With DFT-r2SCAN, we obtain for a neutral vacancy on the tungsten sublattice (V_W) in trigonal WMoC (tungsten molybdenum carbide) [P-3m1, No. 164] (supercell size: 24 atoms) a DOS within ~0.4 eV of EF of 0.470 states/eV per atom.